Calculated properties

With r2SCAN, we obtain for TaPt5 in Cmmm (at 8 GPa) a lowest zone-center optical phonon frequency (negative if imaginary) of 99.66 cm^-1.

With PET-OMAD-S (machine-learned potential), we obtain for SrPb3S4 in R-3m, no. 166 (-0.5% uniaxial strain along [1-100]) a cell volume per atom of 26 Å^3/atom.

Calculations on Ga6Se5S in P3m1, no. 156 (at 6 GPa) with HISS yield a theoretical bandgap energy of 1.7 eV.

Calculations on ordered Ga0.5Al0.5BSb2 in Cm, no. 8 with PBEsol (remark: without LO-TO splitting) yield a highest optical phonon frequency at Γ of 555 cm^-1.